At the r2SCAN+rVV10 level, C9H3Cl3N4O5 (P21) shows an electrons per atom (filled shells, C 2p) of 2.5, a band centre from the valence band top (filled shells, C 2p) of -4.76 eV, an electrons per atom (filled shells, H 1s) of 0.6, a band centre from the valence band top (filled shells, H 1s) of -5.34 eV, an electrons per atom (filled shells, O 2p) of 4.3 and a band centre from the valence band top (filled shells, O 2p) of -3.26 eV.
According to r²SCAN, Rb2KCdF5 (#71) has an electrons per atom (filled shells, F 2p) of 5.8 and a band centre from the valence band top (filled shells, F 2p) of -1.51 eV.
According to r²SCAN, V2Cr3 (#139) has an electrons per atom (filled shells, V 3d) of 3.9, a band centre from the Fermi level (filled shells, V 3d) of -1.57 eV, an electrons per atom (filled shells, Cr 3d) of 5.2 and a band centre from the Fermi level (filled shells, Cr 3d) of -1.75 eV.
At the r²SCAN level, NaGeSbO5 (#33) shows an electrons per atom (filled shells, Ge 4s) of 0.5, a band centre from the valence band top (filled shells, Ge 4s) of -7.01 eV, an electrons per atom (filled shells, Ge 4p) of 1.0, a band centre from the valence band top (filled shells, Ge 4p) of -3.78 eV, an electrons per atom (filled shells, Sb 5s) of 0.7 and a band centre from the valence band top (filled shells, Sb 5s) of -7.95 eV.
According to r²SCAN, BaSr3Mg2 (P4mm) has an electrons per atom (filled shells, Ba 5p) of 6.0 and a band centre from the Fermi level (filled shells, Ba 5p) of -14.43 eV.
At the r2SCAN+rVV10 level, SrSnOSe (Pnma) shows an electrons per atom (filled shells, Sn 5s) of 1.6, a band centre from the valence band top (filled shells, Sn 5s) of -5.58 eV, an electrons per atom (filled shells, Sn 5p) of 1.6, a band centre from the valence band top (filled shells, Sn 5p) of -2.98 eV, an electrons per atom (filled shells, O 2p) of 5.2 and a band centre from the valence band top (filled shells, O 2p) of -3.15 eV.
At the r2SCAN+U level, KMn6(P3O10)(P2O7)2 (#11) shows an electrons per atom (filled shells, K 3p) of 6.0, a band centre from the valence band top (filled shells, K 3p) of -12.46 eV, an electrons per atom (filled shells, Mn 3d) of 5.2, a band centre from the valence band top (filled shells, Mn 3d) of -2.02 eV, an electrons per atom (filled shells, P 3p) of 1.1 and a band centre from the valence band top (filled shells, P 3p) of -6.55 eV.
At the r2SCAN+U level, KPuO2 (R-3m) shows an electrons per atom (filled shells, O 2p) of 4.9 and a band centre from the valence band top (filled shells, O 2p) of -3.79 eV.